First-principles data

Within DFT (PBEsol), orthorhombic Hf3GeC in Cmcm, #63 (on the lattice of Hf3SiC) is found to have a frequency of the lowest Γ-point optical mode (negative values denote imaginary frequencies) of 93.00 cm-1.

Within PET-MAD-S 1.6 (machine-learned potential), hexagonal Nb4InC2P in P-6m2, #187 is found to have a frequency of the lowest Γ-point optical mode (negative values denote imaginary frequencies) of 58.52 cm-1.

orthorhombic Li2Cu3Ni3 intermetallic in Fmmm, #69 was studied in DFT (PBEsol), where its cell volume per atom equals 10.8 A^3/atom.

Within PET-OMat-S (machine-learned potential), cubic titanium germanide Ti7Ge in Pm-3, #200 (remark: without LO-TO splitting) is found to have a top zone-centre optical mode of 295 cm-1.